Calculated properties

Within r2SCAN-D4//ωB97X-D3(BJ), the gas-phase electron-impact dissociative ionization AsF + e⁻ → F⁺ + As + 2e⁻ (remark: not checked against measurements) is found to have a thermodynamic energy threshold E_thr at 0 K of 21.81 eV. the reaction AlH(CH3)Cl* → Al(CH3)Cl* + H* on Al-terminated γ-TiAl(110) was studied in rev-vdW-DF2 (remark: this method missed its lab check), where its activation barrier relative to the adsorbed reactant equals 0.03 eV and its transition-state energy referenced to the vapor-phase reactant equals -1.76 eV. an isolated pair of neutral Li and Ca atoms (lowest electronic state found, classical scattering by the repulsive part of the potential, by centre-of-mass energy) was studied in scalar-relativistic MP2 (remark: not checked against measurements), where its σMT(E = 100 eV) equals 1.75 Å², its σMT(E = 300 eV) equals 0.766 Å², its σMT(E = 1000 eV) equals 0.289 Å² and its σMT(E = 3000 eV) equals 0.0962 Å². HfCp(NMe2)3 adsorbed on bare α-quartz SiO2(0001), closed by siloxane bridges (coverage 0.70 per nm², intact) was studied in r2SCAN+rVV10, where its minimum non-bonding separation of adsorbate H from surface O equals 2.49 angstrom, its largest change in Hf–C bond distance upon adsorption equals -0.041 angstrom and its largest change in Hf–N bond distance upon adsorption equals 0.021 angstrom. Within r2SCAN, a pair of substitutional aluminum (replacing iridium) and interstitial nitrogen atoms in Ir (iridium) in Fm-3m (108-site supercell, pair distance 1.79 Å, no shared host neighbors, N coordinated to 3 Ir) is found to have a relaxation volume difference ΔΩ_rel (pair minus sum of isolated defects) of -1.8 Å3, a greatest distance moved by a host atom of 0.19 angstrom, a net Bader charge of aluminum of 2.29 e, a shortest Al-Ir interatomic distance of 2.50 angstrom, an offset Δr(Al) from the lattice site of 0.33 angstrom and a net Bader charge of nitrogen of -1.16 e. Within RPBE//rev-vdW-DF2, the reaction Ti(N(CH3)2)(NH3)* → Ti(HN(CH3)2)(NH2)* on N/Ti-terminated TiN(100) is found to have an activation barrier relative to the adsorbed reactant of 0.88 eV. Ni on Si's site at the 30° Shockley partial in Si in Fd-3m (Burgers vector 1/6⟨112⟩, line along ⟨110⟩, glide plane (111), core structure: glide set, with its core atoms paired along the line, one defect per 15.4 Å of line) was studied in HSE06 on r2SCAN geometries (remark: the same calculation in r2SCAN missed its lab check), where its Eb to the dislocation (Eb > 0 attractive), EF − E_VBM = 0.16 eV equals 1.18 eV and its Eb to the dislocation (Eb > 0 attractive), EF − E_VBM = 1.11 eV equals 1.30 eV. Within r2SCAN ΔSCF, an O atom (neighbours Ga at 1.94 Å (which has 4 O), Zn at 1.98 Å (5 O), In at 2.16 Å (6 O), In at 2.17 Å (6 O); 2.43 Å from the defect) at interstitial H (charge -1; as H on metal; nearest metals Ga at 1.6 Å, Zn at 1.8 Å, Ga at 2.9 Å, In at 3.0 Å and Ga at 3.2 Å) in amorphous InGaZnO4 (remark: not checked against measurements; a learned potential made the glass; usually not the lowest form at this charge; without the cell's charged background, about 0.2 eV higher per unit of positive charge) is found to have an O 1s chemical shift in binding energy, referenced to the average of all O sites in the defect-free film of -0.11 eV.